formula; case; theory; remark; Ga 1s binding energy shift in the initial-state approximation, relative to the Ga mean in the pristine film [eV]; defect-induced initial-state shift in the Ga 1s binding energy of the same atom [eV]
amorphous InGaZnO4 of low density (5.24 g/cm³); "Ga atom (bonded to 4 O; 3.65 Å from the defect) at interstitial H (charge +1; as a hydroxyl; nearest metals Zn at 2.4 Å, In at 2.6 Å, Zn at 2.6 Å, Zn at 2.8 Å and In at 2.9 Å)"; DFT-r2SCAN; "not checked against measurements; a learned potential made the glass; without the cell's charged background, about 0.2 eV higher per unit of positive charge; with the core hole its sign may differ"; 0.38; 0.10